DFT results

formula & space group & case & method & result \\
\hline
ZnNb$_{3}$ & Pm-3n, cubic & neutral niobium-site vacancy, 32-atom simulation cell & GGA-PBEsol & N(E) within ~0.4 eV of E$_{F}$ 1.138 states/eV per atom \\
RhNi4CuAl6 & Amm2 & neutral H interstitial, 24-atom cell, from the pure elements & MACE-MPA-0 (machine-learned potential) & E$_{form}$ 0.77 eV \\